{"compound": "orthorhombic CuCoSnS₄", "space_group": "Imma, #74", "method": "DFT-HSE06", "calculated VBM–CBM gap [eV]": 1.4}
{"compound": "monoclinic CsAlSnF₆", "space_group": "Cm, #8", "method": "DFT-HSE06", "calculated VBM–CBM gap [eV]": 5.7}
{"compound": "hexagonal BaPdO₃", "space_group": "P6₃mc, #186", "method": "DFT-HSE06", "calculated VBM–CBM gap [eV]": 3.3}
{"compound": "triclinic Li₃Cr₂O₅", "space_group": "P1̄, #2", "method": "DFT-HSE06", "calculated VBM–CBM gap [eV]": 2.0}
{"compound": "orthorhombic Sc₂Zn₃Ge₃", "space_group": "Pmmm, #47", "method": "DFT-HSE06", "calculated VBM–CBM gap [eV]": 0.0}
{"compound": "orthorhombic PbO", "space_group": "Cmcm, #63", "method": "DFT-HSE06", "calculated VBM–CBM gap [eV]": 2.1, "experiment": "PbO (phase not stated): band gap = 2.8 eV"}
{"compound": "Ag4SF3", "space_group": "P2/c", "method": "DFT-HSE06", "calculated VBM–CBM gap [eV]": 0.0}
{"compound": "C16H13NO5", "space_group": "P-1", "method": "DFT-HSE06", "calculated VBM–CBM gap [eV]": 2.3}
{"compound": "monoclinic Ba₂B₂O₅", "space_group": "P2₁/c, #14", "method": "DFT-HSE06", "calculated VBM–CBM gap [eV]": 5.5}
{"compound": "monoclinic Rb₂Ir₃NbO₁₂", "space_group": "C2, #5", "method": "DFT-r2SCAN", "calculated VBM–CBM gap [eV]": 0.0}
{"compound": "Sr(SCN)2", "space_group": "C2/c", "method": "GW (G₀W₀@r²SCAN)", "calculated VBM–CBM gap [eV]": 6.6}
{"compound": "tetragonal Sc₂Rh₄Pt₂B", "space_group": "I4/mmm, #139", "method": "DFT-r2SCAN", "calculated VBM–CBM gap [eV]": 0.0}